Tl6WO12 [R-3], with the lattice vectors of Bi6WO12; HSE; computed bandgap: 1.33 eV
MoTaS4 [P-6m2], -0.5% axial strain in the [0001] direction; rev-vdW-DF2; computed bandgap: 0.00 eV
AuAl8 [I4/mmm], (100) in-plane biaxial strain of +1.5%; LAK; computed bandgap: 0.00 eV
Bi2Si3O9 [P63/m]; LAK; computed bandgap: 4.35 eV
GeSiO4 [Fdd2], -1.5% uniaxial strain along [001]; HSE; computed bandgap: 6.48 eV
L12 Pd3Sn, (001) in-plane biaxial strain of -2%; HSE; computed bandgap: 0.00 eV
FeI3 [P-31m]; BEEF-vdW (remark: doubtful: the gap is so narrow that the bands may be crossed or inverted); computed bandgap: 0.11 eV
Sr2FeWO6 [Fm-3m], spins ferromagnetic; BEEF-vdW (remark: doubtful: the cell isn't fully relaxed); computed bandgap: 0.00 eV